Computed values

1. bixbyite diindium trioxide, point defect Ni<sub>In</sub>, S<sub>6</sub> site of the In sublattice, net charge +1, 1x10^20 defects per cm^3, ignoring scattering by free electrons and holes: PBEsol (partly with r2SCAN force constants) + T-matrix and Boltzmann transport (remark: the same calculation in r2SCAN missed its lab check on dopants that give free carriers; the change in the bonds probably reaches beyond the atoms calculated) LTC at 300 K with the defect modelled solely by its mass difference ΔM 12.5 W/(m K)
2. AlN(10-10) with one NH<sub>2</sub> on each surface Al atom and one H on each surface N atom, F atom (no bond to the surface; accepting 3 H bonds from N) of reacted HF (split into F (with no bond to the surface) and H (on N)), coverage 1.08 × 10¹⁴ cm⁻²: r2SCAN ΔSCF on r2SCAN+rVV10 geometries (remark: its lab check passed, but had no case like this; other products may be lower) F 1s BE (vs. E<sub>vac</sub> of the adsorbate-free surface, one-point calibration to experiment) 686.82 eV
3. indium gallium zinc oxide (InGaZnO<sub>4</sub>) in P2/m, no. 10, W<sub>In</sub>-V<sub>In</sub>, Ga and Zn ordered in rows, charge +2, spin 1, on the In site with 6 O at a mean 2.19 Å and the In site with 6 O at a mean 2.19 Å, about C2 symmetry, nucleus: O with 1 Zn at 2.04 Å and 2 In at 2.20 to 2.22 Å, with the most spin, mean of 2 alike: HSE06 ¹⁷O A-tensor eigenvalue of smallest magnitude 40.7 MHz, ¹⁷O A-tensor eigenvalue of intermediate magnitude 41.9 MHz, principal component of A(¹⁷O) with the largest absolute value -154 MHz, core spin-polarisation contribution to A<sub>iso</sub>(¹⁷O) 56.4 MHz
4. cubic rocksalt (B1) Ga<sub>0.75</sub>Sc<sub>0.25</sub>N with 33.3% aluminum substitution on the cation sublattice, relaxed lattice parameters and positions (zero stress), one Ga<sub>20</sub>Al<sub>16</sub>Sc<sub>12</sub>N<sub>48</sub> SQS, no configurational averaging: r2SCAN a 4.245 Å
5. pentamolybdenum trisilicide (Mo<sub>5</sub>Si<sub>3</sub>) in I4/mcm, no. 140, randomly located molybdenum vacancy defects (V_Mo), Mo-site fraction 10%, overall site fraction 6.2/100: PBEsol root mean square deviation (RMSD) of atomic positions from the lattice sites 0.09 Å, largest principal strain against the perfect crystal at equal volume (in any cell, uncertain by up to 2 points) 0.5 %
6. the gas-phase dissociative ionization e⁻ + SiBrI2 → SiI2 + Br⁺ + 2 e⁻: r2SCAN-D4//ωB97X-D3(BJ) (remark: not checked against measurements) 0 K thermochemical limit for the reaction 14.37 eV
7. wurtzite ZnO with Mg on 8.33% of the cation sites, stress-free, one quasi-random Zn44Mg4O48 cell: LDA (remark: not checked against measurements) ε<sub>⊥</sub>^S (static, E ⊥ c) 8.81, ε<sub>zz</sub> (static, z ∥ c) at constant strain 9.60
8. elemental silicon (Si), point defect Rh<sub>Si</sub>: r2SCAN with HSE06 band edges (remark: not converged with the cell's size; less sure for a partly filled d or f shell; a charge may not be stable) (0/-1) level relative to the valence band maximum 1.09 eV, (0/-1) level's depth below the conduction band minimum 0.05 eV [observed: Si (Fd-3m): defect level below the conduction band 0.33 eV (for Rh, acceptor, substitutional, hydrogenated sample)]